Computed values

1. RuSe₂ (C2/m, No. 12): r²SCAN+D3(BJ) calculated smallest direct gap 0.321 eV
2. MnCoGa (I4mm, No. 107): PET-OMat-S (machine-learned potential) shear modulus (Hill average) 52.04 GPa, Young's modulus (Hill average) 138.0 GPa, elastic constant C11 156.7 GPa, elastic constant C12 123.1 GPa, elastic constant C13 111.1 GPa, elastic constant C33 187.6 GPa